Q: What does r2SCAN+rVV10 give for a surface O atom (bonded to H and 3 Al; 0.1 Å below the adsorbate-free surface's top heavy atom) beside reacted HF (split into F (on Al) and H (on O)) on bare (0001) surface of α-Al2O3 (coverage = 0.73/nm2) (remark: other products may be lower)?
A: The bond length O-H is 0.97 Å, the shortest bond length O-Al is 1.88 Å and the longest bond length O-Al is 2.08 Å.

Task: estimate the r2SCAN+rVV10 result for a surface O atom (bonded to H and Hf, and to Al of the adsorbate; donating an H bond to O; 1.3 Å below the adsorbate-free surface's top heavy atom) beside intact adsorbed AlEt3 on amorphous HfO2 surface with OH at an areal density of 6.7 nm⁻² (coverage = 0.84/nm2) (remark: one small patch, and a learned potential made the glass).
Answer: bond length O-H 0.99 Å, bond length O-Hf 2.09 Å, bond length O-Al (to the adsorbate) 1.89 Å and hydrogen-bond length from H to its acceptor (donated to O) 1.80 Å

Task: estimate the r2SCAN+rVV10 result for a surface O atom (bonded to H and Si, and to Al of the adsorbate; 0.1 Å below the adsorbate-free surface's top heavy atom) beside the adsorbed product of the step O-AlMe(OiPr)* + O3 → O-AlMe(OCMe2-OOOH)* (earlier: AlMe2(OiPr) monomer binds at O-H and loses Me as CH4) on (101)-oriented α-cristobalite SiO2 with a single-silanol surface concentration of 4.9 × 10¹⁴ cm⁻² (coverage = 0.61/nm2) (remark: the product may have lower forms).
Answer: bond length O-H 0.97 Å, bond length O-Si 1.69 Å and bond length O-Al (to the adsorbate) 1.96 Å